Simulation summary

| formula | case | theory | remark | ²⁷Al isotropic hyperfine coupling constant [MHz] | axial part b of the aluminum-27 hyperfine interaction (A∥ = A_iso + 2b) [MHz] |
|---|---|---|---|---|---|
| aluminium nitride | complex of substitutional germanium on the aluminum site and a native nitrogen interstitial (Ge_Al–N_i), charge -1, spin 1/2, about Cs symmetry, nucleus: Al with 4 N at 1.87 to 1.89 Å, 3.21 Å from the atom with the most spin, mean of 2 alike | DD-PBE0 on HSE06 geometries | this charge is never the stable one; the isotropic part lacks core polarization | 8.38 | 1.34 |